First-principles data

[r²SCAN] Cd3F2Br2Cl2 (Fmmm) (remark: doubtful: the cell and its end members may not have kept one structure): energy of mixing from Cd3F2Br4 and Cd3F2Cl4 in the I4/mmm structure = -1.274 meV/atom
[optB88-vdW] Cd₃F₂Br₃Cl (Fmm2): energy of mixing from Cd3F2Br4 and Cd3F2Cl4 in the I4/mmm structure = -0.362 meV/atom